With r2SCAN, we obtain for ScWRe2C3 (space group P3m1) (along: 0 0 1) an ideal tensile strength in the [001] direction of 53.9 GPa and a critical strain at the ideal tensile strength of 13 %.
Calculations on tantalum nitride (space group P-6m2) (along: 0 0 1) with r2SCAN yield an ideal tensile strength in the [001] direction of 105.0 GPa and a critical strain at the ideal tensile strength of 21 %.
With r2SCAN+U, we obtain for NiSb2O6 (space group P42/mnm) (along: 0 0 1) an ideal tensile strength in the [001] direction of 37.3 GPa and a critical strain at the ideal tensile strength of 20 %.
Calculations on hafnium nitride (space group R-3m) (along: 0 0 1) with r2SCAN yield an ideal tensile strength in the [001] direction of 69.8 GPa and a critical strain at the ideal tensile strength of 24 %.
With r2SCAN, we obtain for ScRe2Os2B3C2 (space group P6_3/mmc) (along: 0 0 1) an ideal tensile strength in the [001] direction of 56.6 GPa and a critical strain at the ideal tensile strength of 20 %.